Simulation summary

Formula & Space group & Case & measured & Method & Remark & Result \\
\hline
BiSbSe$_3$ & R3m, rhombohedral & - & - & PBE+D3(BJ) & - & a 4.081 angstrom; c-axis length 28.20 angstrom; ρ 6.953 g/cm³; avg. NN distance r$_{NN}$ 2.862 angstrom; mean layer spacing 9.399 angstrom \\
thortveitite-type Mg$_2$P$_2$O$_7$ & - & - & Mg2P2O7 (monoclinic, P21/c): density = 3.058 g/cm³ & DFT-PBEsol & - & a 6.470 angstrom; b-axis lattice constant 8.317 angstrom; c-axis length 4.515 angstrom; ρ 3.128 g/cm³; avg. NN distance r$_{NN}$ 1.631 angstrom; angle between the a and c axes of the conventional cell 103.5 ° \\
In$_2$GaSb$_3$ & P3m1, trigonal & Si$_{\mathrm{In}}$ (site 1 of 2), 1 out of 8 & - & DFT-PBEsol & - & a 4.494 angstrom; c-axis length 11.02 angstrom; ⟨d⟩ from the doped site to its 4 NNs 2.639 angstrom; atomic volume change ΔΩ/Ω$_0$ -1.579 % \\
(100) WMoSi$_4$ surface & Cmmm, orthorhombic & d$_{slab}$ = 11.4 Å & - & DFT-r2SCAN & - & γ$_{surf}$ 2.38 J m-2 \\
HfZrSeO$_5$ & - & isolated sheet & - & DFT-PBE & - & avg. NN distance r$_{NN}$ 1.944 angstrom; thickness t measured between outermost atomic centres 5.205 angstrom; a 3.312 angstrom; b-axis lattice constant 4.086 angstrom; mean nearest-neighbour (NN) separation for oxygen 1.857 angstrom \\
HfSiO$_4$ & F-43m, cubic & - & HfSiO4 (amorphous): band gap = 6.0 eV & HSE06@PBE & - & calculated E$_{gap}$ 6.39 eV \\
Mg7ZnO8 & P2/m & P substituting for O (site 4 of 4), 1 in 16 & - & PBE+D3(BJ) & doubtful: it includes the strain energy of another functional's geometry & energy of substitution 9.26 eV \\
(10-10) MnZnTe$_2$ surface & P-3m1, trigonal & d$_{slab}$ = 7.1 Å & - & DFT-PBE & - & magnetization M 1.20 μB per atom \\